Formula	Symmetry	System	Functional	Bulk resistivity at room temperature [μΩ cm]
Au₃Pd₂In	#187	at the lattice parameters of Au₃Ag₂In	PBEsol	8.4